Calculated properties

At the a calculation of effective masses (r²SCAN on HSE06's structure, without spin-orbit coupling) level, GaAlO₃ (gallium aluminum oxide) in Pna2₁, no. 33 shows a holes' distance to the next band at their edge of 0.02 eV.
According to a calculation of effective masses (r²SCAN on HSE06's structure, without spin-orbit coupling), ordered Mg₀.₅Hg₀.₅O in R-3m, no. 166 has a holes' distance to the next band at their edge of 0.00 eV.
According to a calculation of effective masses (r²SCAN on HSE06's structure, without spin-orbit coupling), Y₄Zr₃O₁₂ (yttrium zirconium oxide) in P-1, no. 2 has a holes' distance to the next band at their edge of 0.19 eV.
According to r²SCAN+rVV10, Cd5Te4Se in P3m1 has a holes' distance to the next band at their edge of 0.00 eV, a holes' least distance to the next band, among the states near their edge of 0.00 eV and a distance from the holes' edge to the other spin's of 0.00 eV.
At the a calculation of effective masses (r²SCAN on HSE06's structure, without spin-orbit coupling) level, Ti3SnO8 in P2 shows a holes' distance to the next band at their edge of 0.09 eV.
At the a calculation of effective masses (r²SCAN on HSE06+D3's structure, without spin-orbit coupling) level, In2Se5 in C2/c shows a holes' distance to the next band at their edge of 0.01 eV.
According to a calculation of effective masses (r²SCAN on HSE06's structure, without spin-orbit coupling), ordered Mg₀.₂₅Zn₀.₇₅S in P-43m, no. 215 has a holes' distance to the next band at their edge of 0.00 eV.
According to a calculation of effective masses (r²SCAN on HSE06's structure, without spin-orbit coupling), RhNbO4 in I41md has a holes' distance to the next band at their edge of 0.85 eV.
According to a calculation of effective masses (r²SCAN on HSE06's structure, without spin-orbit coupling), TiSn3O8 in Immm has a holes' distance to the next band at their edge of 0.69 eV.
At the a calculation of effective masses (r²SCAN on HSE06's structure, without spin-orbit coupling) level, ordered CdTe₀.₈₇₅S₀.₁₂₅ in F-43m, no. 216 shows a holes' distance to the next band at their edge of 0.00 eV.
At the a calculation of effective masses (r²SCAN on HSE06's structure, without spin-orbit coupling) level, HfSnO₄ (hafnium tin oxide) in Cmmm, no. 65 shows a holes' distance to the next band at their edge of 0.62 eV.
At the a calculation of effective masses (r²SCAN on HSE06's structure, without spin-orbit coupling) level, Cd4Te3S in R3m shows a holes' distance to the next band at their edge of 0.00 eV.
According to a calculation of effective masses (r²SCAN on HSE06's structure, without spin-orbit coupling), wurtzite MgTe has a holes' distance to the next band at their edge of 0.02 eV.
According to a calculation of effective masses (r²SCAN on HSE06's structure, without spin-orbit coupling), ordered In₀.₅Al₀.₅P in P-4m2, no. 115 has a holes' distance to the next band at their edge of 0.00 eV.